[evGW@r2SCAN] Sr4SbCl5 in Immm, in the unit cell of Ba4SbCl5: calculated smallest direct gap = 3.539 eV
[B1WC] AgBa2As in R-3m: calculated smallest direct gap = 1.377 eV
[B1WC] SnGeO4 in Cmmm, -1.5% biaxial strain in the (001) plane: calculated smallest direct gap = 2.799 eV
[HSE06+D3(BJ)] Bi2SnSe5 in P1: calculated smallest direct gap = 1.837 eV